First-principles data

ZnO (I4/m) was studied in r2SCAN, where its calculated smallest direct gap equals 1.496 eV. Measurements on ZnO (adamantine, P63mc) find a band gap of 3.3 eV (300 K).
2H-zinc sulfide (+1.5% [1-100] uniaxial strain) was studied in HSE06, where its calculated smallest direct gap equals 3.248 eV. Measurements on unstrained ZnS (2H, P63mc) find a band gap of 3.91 eV (2 K, gap at Gamma).